Within PBEsol, AgCuCdGeS4 (No. 82) is found to have a bulk modulus K of 73 GPa. Within mBEEF, Sc3Pd2Au (No. 123) is found to have a D(E) averaged from about 0.2 eV below to about 0.2 eV above E_F of 0.614 states/eV per atom. Sb2ZrO5 (No. 36) was studied in r²SCAN, where its frequency of the lowest Γ-point optical mode (negative values denote imaginary frequencies) equals 50.59 cm^-1, its orientationally averaged electronic relative permittivity ε_r,∞ equals 4.788 and its static refractive index n(0) averaged over directions equals 2.188. Ag2SbAlTe4 (No. 82) was studied in BEEF-vdW, where its ΔH_f equals -0.15 eV per atom.